Calculated properties

| compound | symmetry | system | theory | remark | E_form [eV per atom] |
|---|---|---|---|---|---|
| Sn3SiC4 | P-43m | - | PET-OMat-S+D3(BJ) (machine-learned potential) | - | 0.5 |
| AgBiS | Pnma | - | PBEsol | doubtful: it includes the strain energy of another functional's geometry | 0.0 |
| MgTiO3 | - | two-dimensional structure | PBE | doubtful: it includes the strain energy of another functional's geometry | -2.7 |
| K3NaTe2 | P-4m2 | - | LDA | - | -1.0 |
| GeSiO4 | C222_1 | - | LDA | doubtful: it includes the strain energy of another functional's geometry | -2.4 |
| Li2SiGeO5 | Cc | - | AM05 | doubtful: it includes the strain energy of another functional's geometry | -2.2 |
| Ga2Al2NAs3 | Cm | - | RPBE | doubtful: it includes the strain energy of another functional's geometry | -0.4 |
| In2GaAlO6 | Cm | - | SevenNet-0 (machine-learned potential) | - | -1.9 |